Calculated properties

L12-ordered CuPt3 was studied in MS2, where its density of states N(E) averaged over approximately E_F ± 0.2 eV equals 0.749 states/eV per atom.
ScLuY2O6 (I-42m) was studied in r²SCAN, where its average electron effective mass equals 0.89 mₑ.
Within MACE-MPA-0 (machine-learned potential), ordered Ga0.5Al0.5Bi (Pmc21) is found to have a mean atomic volume of 33.0 Å^3/atom.
Within GGA-PBEsol, LiTiSe2 (P-3m1) (on the lattice of LiTiS2) is found to have a mean NN distance of 2.488 Å and a ⟨d⟩ from the Se site to its 6 NNs of 2.493 Å.